Calculated properties

[DFT-PBEsol] Ca4ZnSi7 [P-6m2]: electron-phonon-coupling-weighted log-average phonon energy = 15.4 meV, London magnetic penetration depth of the defect-free crystal = 64 nm, clean-limit coherence length = 69 nm, superconducting gap variation over the Fermi surface = 42 %, product λ⟨ω²⟩ of EPC constant and mean square phonon frequency = 412 meV²
[DFT-PBEsol] La2Y [P63/mmc]: electron-phonon-coupling-weighted log-average phonon energy = 7.6 meV, London magnetic penetration depth of the defect-free crystal = 84 nm, clean-limit coherence length = 15 nm, superconducting gap variation over the Fermi surface = 34 %, product λ⟨ω²⟩ of EPC constant and mean square phonon frequency = 103 meV²
[DFT (r2SCAN)] Hf3Be4C5 [R-3m]: electron-phonon-coupling-weighted log-average phonon energy = 44.6 meV, r2SCAN-calculated λ × mean-squared phonon energy = 675 meV²
[DFT (r2SCAN)] Ti4SiC3 [R-3m]: electron-phonon-coupling-weighted log-average phonon energy = 30.1 meV, r2SCAN-calculated λ × mean-squared phonon energy = 375 meV²
[DFT-PBEsol] Hf3Ti2TaN6 [Cm] (remark: relaxed again into space group C2/m): electron-phonon-coupling-weighted log-average phonon energy = 20.5 meV, London magnetic penetration depth of the defect-free crystal = 38 nm, clean-limit coherence length = 28 nm, superconducting gap variation over the Fermi surface = 37 %, product λ⟨ω²⟩ of EPC constant and mean square phonon frequency = 1183 meV²
[DFT-PBEsol] TiNb2S6 [P-3m1]: electron-phonon-coupling-weighted log-average phonon energy = 19.8 meV, London magnetic penetration depth of the defect-free crystal = 96 nm, clean-limit coherence length = 14 nm, superconducting gap variation over the Fermi surface = 91 %, product λ⟨ω²⟩ of EPC constant and mean square phonon frequency = 616 meV²
[DFT (r2SCAN)] RhCu3Be4 [Im-3m], spin-orbit: if heavy: electron-phonon-coupling-weighted log-average phonon energy = 21.4 meV, clean-limit λL (r2SCAN, SOC-corrected where applicable) = 40 nm, coherence length ξ of the defect-free superconductor from r2SCAN, with any correction for spin-orbit interaction = 182 nm, spread of the SC gap Δ(k) over the FS (r2SCAN, incl. any SOC correction) = 40 %, product λ⟨ω²⟩ of EPC constant and mean square phonon frequency in r2SCAN, with any SOC correction = 553 meV²
[DFT (r2SCAN)] LiCu5AgBe3 [P4mm], spin-orbit: if heavy: electron-phonon-coupling-weighted log-average phonon energy = 21.4 meV, product λ⟨ω²⟩ of EPC constant and mean square phonon frequency in r2SCAN, with any SOC correction = 330 meV²
[DFT (r2SCAN)] Ti4NbO5 [C2/m], spin-orbit: if heavy: electron-phonon-coupling-weighted log-average phonon energy = 25.4 meV, clean-limit λL (r2SCAN, SOC-corrected where applicable) = 122 nm, coherence length ξ of the defect-free superconductor from r2SCAN, with any correction for spin-orbit interaction = 14 nm, spread of the SC gap Δ(k) over the FS (r2SCAN, incl. any SOC correction) = 78 %, product λ⟨ω²⟩ of EPC constant and mean square phonon frequency in r2SCAN, with any SOC correction = 833 meV²
[DFT-PBEsol] Pd12P2H5 [P4mm]: electron-phonon-coupling-weighted log-average phonon energy = 25.5 meV, London magnetic penetration depth of the defect-free crystal = 50 nm, clean-limit coherence length = 452 nm, superconducting gap variation over the Fermi surface = 133 %, product λ⟨ω²⟩ of EPC constant and mean square phonon frequency = 733 meV²
[DFT-PBEsol] TiNb4MoSn2 [P-4m2]: electron-phonon-coupling-weighted log-average phonon energy = 14.8 meV, London magnetic penetration depth of the defect-free crystal = 110 nm, clean-limit coherence length = 4 nm, superconducting gap variation over the Fermi surface = 42 %, product λ⟨ω²⟩ of EPC constant and mean square phonon frequency = 486 meV²
[DFT (r2SCAN)] Ti2NbC3 [P-3m1], spin-orbit: if heavy: electron-phonon-coupling-weighted log-average phonon energy = 39.1 meV, clean-limit λL (r2SCAN, SOC-corrected where applicable) = 48 nm, coherence length ξ of the defect-free superconductor from r2SCAN, with any correction for spin-orbit interaction = 179 nm, spread of the SC gap Δ(k) over the FS (r2SCAN, incl. any SOC correction) = 34 %, product λ⟨ω²⟩ of EPC constant and mean square phonon frequency in r2SCAN, with any SOC correction = 1298 meV²